Simulation summary

Crystal & Symmetry & Functional & Energy of formation [eV/atom] \\
\hline
triclinic Sr2FeWO6 & P-1 & r2SCAN+U & -2.67 \\
tetragonal ErPaV2O8 & I-4 & r2SCAN & -3.29 \\
hexagonal CeNi2Zn & P63/mmc & r2SCAN & -0.33 \\
Hf2Ni6Ga & P-3m1 & r2SCAN & -0.42 \\